At the r²SCAN level, O4TiW (space group I41md) (remark: doubtful: the average over energy may be far from the value at the Fermi level itself, and can even change the other way) shows a DOS near E_F (about ±0.4 eV) of 0.517 states/eV per atom. According to SCAN+rVV10, Be3Mg3SeTe5 (space group P3m1) has a harmonic average of the effective mass of holes over crystal directions of 0.529 mₑ. At the PBEsol level, Fe5Ir4 (space group I4/mmm) (applied [110]–[001] shear of +1.2%) (remark: not the ground state) shows a DOS near E_F (about ±0.2 eV) of 1.345 states/eV per atom, a spin polarisation of the electronic states near the Fermi level of 5.37 %, a max. atomic spin moment m_s of 1.956 μB, a strain energy of 1.123 meV per atom and a σ_shear of 2.441 GPa. At the AM05 level, Pb2ZnSnTe4 (space group R3m) (remark: doubtful: it includes the strain energy of another functional's geometry) shows a ΔE_f of -0.27 eV per atom.